CCHCHCHCCHC/Rh(111) adsorption system / RPBE//rev-vdW-DF2 (remark: the same calculation in rev-vdW-DF2 missed its lab check) / ΔE_form (ref. CH₄(g) and H₂(g)): 9.29 eV
CH₃NC/Ru(0001) adsorption system / optB88-vdW//rev-vdW-DF2 (remark: the same calculation in rev-vdW-DF2 missed its lab check) / formation energy w.r.t. CH₄(g) + NH₃(g) + H₂(g): 1.92 eV
SiC adsorbate on the Co/Si-terminated CoSi(100) facet / r²SCAN+rVV10//rev-vdW-DF2 (remark: the same calculation in rev-vdW-DF2 missed its lab check; the slab's lower magnetic state isn't used) / formation energy w.r.t. CH₄(g) + SiH₄(g) + H₂(g): 1.78 eV
self-trapped-hole peroxide state (q = +2) in a-In-Ga-Zn-O with In:Ga:Zn = 1:4:1, on atoms within a few Å of an O site at the top of the valence band, originally bonded to Ga at 1.90 Å, Zn at 1.91 Å, Zn at 1.98 Å, Fermi level at the conduction band minimum, against the perfect film / r2SCAN (remark: a learned potential made the glass; not checked against measurements, and a related check on crystals missed; one site in one model; includes a lasting rearrangement of the glass; the holes would rather be in the valence band) / E_f (q = +2): 4.37 eV
interstitial molecular N₂ in amorphous gallium zinc oxide (Ga:Zn = 1:5), at a site beside a void where it rests at charge 0 as an N2 molecule, with N bonded to no metal, and N bonded to Zn at 2.39 Å, Fermi level at the conduction band minimum, against N2 gas / r2SCAN (remark: a learned potential made the glass; not checked against measurements; without dispersion; one site in one model) / E_f (q = 0): 0.34 eV
AlH₂ adsorbate on the Al/Ir-terminated IrAl(110) facet / RPBE//rev-vdW-DF2 (remark: the same calculation in rev-vdW-DF2 missed its lab check; a bond is so stretched that an adsorbate may be little more than its pieces) / energy of formation from Al(s) and H₂(g): -1.66 eV
Ti(cyclo[CCHCHCHCH])(N(CH3)2)3 adsorbed on N/Ti-terminated TiN(100) / RPBE//rev-vdW-DF2 (remark: the same calculation in rev-vdW-DF2 missed its lab check) / energy of formation from Ti(s), CH₄(g), NH₃(g) and H₂(g): 12.80 eV
one added water molecule (whole or as two hydroxyls) in amorphous In-Zn oxide (In:Zn = 1:5), at a site beside a void where it rests at charge 0 as two hydroxyls, with O bonded to Zn at 1.94 Å, Zn at 2.08 Å, Zn at 2.12 Å, and O bonded to Zn at 1.95 Å, Zn at 1.99 Å, Zn at 2.44 Å, Fermi level at the conduction band minimum, against water vapour / HSE06 (remark: a learned potential made the glass; not checked against measurements, and a related check on crystals missed; without dispersion; one site in one model; includes a lasting rearrangement of the glass) / E_f (q = 0): -1.14 eV
SiClCH₃ on tetragonal WSi₂(112) with Si termination / optB88-vdW//rev-vdW-DF2 (remark: the same calculation in rev-vdW-DF2 missed its lab check) / E_f (vs. CH₄(g), SiH₄(g), HCl(g), H₂(g)): -1.43 eV
Me-amd adsorbed on Al/Sc-terminated Al3Sc(111), Me-amd: N,N'-dimethylacetamidinate / r²SCAN+rVV10//rev-vdW-DF2 (remark: the same calculation in rev-vdW-DF2 missed its lab check) / formation energy w.r.t. CH₄(g) + NH₃(g) + H₂(g): 3.24 eV
atomic Si adsorbed on Si-terminated TaSi2(10-12) / RPBE//rev-vdW-DF2 (remark: the same calculation in rev-vdW-DF2 missed its lab check) / ΔE_form (ref. SiH₄(g) and H₂(g)): -0.15 eV
CH₃N(CH₂)CHCHN(CH₃)CH₃ on Ni-terminated δ-Ni₂Si(100), axes b < a < c / optB88-vdW//rev-vdW-DF2 (remark: the same calculation in rev-vdW-DF2 missed its lab check) / formation energy w.r.t. CH₄(g) + NH₃(g) + H₂(g): 4.72 eV
amorphous indium zinc oxide (2:1 In:Zn) with one O replaced by N, at an O site originally bonded to In at 2.05 Å, In at 2.11 Å, In at 2.13 Å, Fermi level at the conduction band minimum, against ½N2 and ½O2 / r2SCAN (remark: a learned potential made the glass; not checked against measurements, and a related check on crystals missed; a single hole may be bound too weakly; one site in one model) / E_f (q = 0): 4.45 eV
cyclo[CCH2CH2CHCHCH2CH2CH] adsorbed on Ir(111) precovered with 3.9 C per nm², 1.03 nm² cell / rev-vdW-DF2 (remark: this method missed its lab check on clean surfaces; the layer rearranges into a higher form than its reference, and a lower one may exist; the search may have missed a lower arrangement of the layer) / ΔE_form (ref. CH₄(g) and H₂(g)): 6.91 eV / change in adsorbate binding energy from the clean surface (positive = weakened, negative = strengthened): 0.72 eV
Ta(CH₃)₂(NH₃)Cl₂ on N-terminated ε-TaN(10-11) / optB88-vdW//rev-vdW-DF2 (remark: the same calculation in rev-vdW-DF2 missed its lab check) / formation energy (reference states: Ta(s), CH₄(g), HCl(g), NH₃(g), H₂(g)): -4.60 eV
Ti(cyclo[CCHCHCHCH])(N(CH3)2)3 adsorbed on Si-terminated C49-TiSi2(021) (axes a < c < b) / optB88-vdW//rev-vdW-DF2 (remark: the same calculation in rev-vdW-DF2 missed its lab check) / energy of formation from Ti(s), CH₄(g), NH₃(g) and H₂(g): 7.69 eV